Computed values

## a-In–Ga–Zn–O with cation ratio In:Ga:Zn = 2:1:1, O atom (bonded to 2 In and 2 Zn; 3.90 Å from the defect) at an O vacancy holding two H (charge 0; as two H on metals; the missing O was bonded to 1 In, 1 Ga and 1 Zn; nearest metals Zn at 1.5 Å, Ga at 2.0 Å, In at 2.2 Å, Ga at 2.8 Å and Zn at 3.7 Å)
HSE06 on r²SCAN geometries results
remark: such values missed their lab check; a learned potential made the glass; the sign means little, as η is near 1
¹⁷O quadrupolar coupling constant C_Q: 1.88 MHz

## InGaZnO4 in a low-density amorphous state at 5.53 g/cm³, O atom (bonded to 1 In and 3 Ga; 3.56 Å from the defect) at interstitial H (charge -1; as a hydroxyl; nearest metals Zn at 2.4 Å, In at 2.5 Å, In at 2.5 Å, In at 2.6 Å and Ga at 2.9 Å)
DFT-r2SCAN results
remark: such values missed their lab check; a learned potential made the glass; it may ionize in a larger cell; metals trap two of the electrons, and in HSE06 such forms are almost never as stable as charge +1
¹⁷O quadrupolar coupling constant C_Q: 3.85 MHz
asymmetry parameter η of the electric field gradient tensor: 0.45

## In-Ga-O in the amorphous phase (In:Ga at. ratio 1:1), O atom (bonded to 4 In; 2.64 Å from the defect) at interstitial H (charge -1; as a hydroxyl; nearest metals In at 2.4 Å, In at 2.5 Å, Ga at 2.8 Å, In at 2.9 Å and In at 3.0 Å)
HSE06 on r²SCAN geometries results
remark: such values missed their lab check; a learned potential made the glass; it may ionize in a larger cell; metals trap two of the electrons, and in HSE06 such forms are almost never as stable as charge +1; includes a lasting rearrangement of the glass
¹⁷O quadrupolar coupling constant C_Q: 3.76 MHz

## a-In–Ga–Zn–O with cation ratio In:Ga:Zn = 10:1:1, O atom (bonded to 4 In; 2.76 Å from the defect) at an O vacancy holding two H (charge +2; as one H on metal and a hydroxyl; the missing O was bonded to 4 In; nearest metals In at 2.1 Å, In at 2.2 Å, In at 2.3 Å, In at 2.3 Å and In at 3.4 Å)
LAK on r²SCAN geometries results
remark: such values missed their lab check; a learned potential made the glass
¹⁷O quadrupolar coupling constant C_Q: -2.66 MHz

## a-In–Ga–Zn–O with cation ratio In:Ga:Zn = 1:1:2, O atom (bonded to 1 In, 1 Ga and 1 Zn; 3.87 Å from the defect) at an O vacancy (charge 0; the missing O was bonded to 2 Ga and 1 Zn; nearest metals Ga at 1.6 Å, Ga at 1.6 Å, Zn at 2.4 Å, Zn at 3.2 Å and Zn at 3.6 Å)
DFT-r2SCAN results
remark: such values missed their lab check; a learned potential made the glass
¹⁷O quadrupolar coupling constant C_Q: 3.58 MHz
asymmetry parameter η of the electric field gradient tensor: 0.55

## a-In–Ga–Zn–O with cation ratio In:Ga:Zn = 3:1:2, O atom (bonded to 3 In; 3.99 Å from the defect) at interstitial H (charge -1; as H on metal; nearest metals In at 1.8 Å, In at 2.0 Å, In at 2.8 Å, In at 3.0 Å and In at 3.4 Å)
LAK on r²SCAN geometries results
remark: such values missed their lab check; a learned potential made the glass; usually not the lowest form at this charge; includes a lasting rearrangement of the glass
¹⁷O quadrupolar coupling constant C_Q: 4.08 MHz

## In-Zn-O in the amorphous phase (In:Zn at. ratio 1:2), O atom (bonded to 2 In and 1 Zn; 3.71 Å from the defect) at an O vacancy holding one H (charge +1; as H on metal; the missing O was bonded to 3 In and 1 Zn; nearest metals Zn at 2.1 Å, In at 2.1 Å, In at 2.6 Å, In at 3.1 Å and In at 3.2 Å)
HSE06 on r²SCAN geometries results
remark: such values missed their lab check; a learned potential made the glass
¹⁷O quadrupolar coupling constant C_Q: 4.51 MHz

## amorphous In-Ga oxide (In:Ga = 1:2), O atom (bonded to 3 Ga; 2.42 Å from the defect) at an O vacancy (charge +2; the missing O was bonded to 4 Ga; nearest metals Ga at 2.1 Å, Ga at 2.1 Å, Ga at 2.1 Å, Ga at 2.2 Å and Ga at 3.3 Å)
LAK on r²SCAN geometries results
remark: such values missed their lab check; a learned potential made the glass
¹⁷O quadrupolar coupling constant C_Q: 6.18 MHz